| Formula | System | Theory | Remark | Shortest O–Hf bond [Å] | Longest O–Hf bond length [Å] | O–Hf bond length to the adsorbate [Å] |
|---|---|---|---|---|---|---|
| hydroxylated (-111) surface of monoclinic HfO2 with 2.3 terminal and 2.3 bridging OH groups per nm² | surface O atom (bonded to 3 Hf, and to Hf of the adsorbate; 1.3 Å below the adsorbate-free surface's top heavy atom) beside intact adsorbed HfBr4, at a coverage of 0.76/nm² | r²SCAN+rVV10 | at best metastable, as a reacted form is lower; a bond of the surface opens | 2.25 | 2.27 | 2.21 |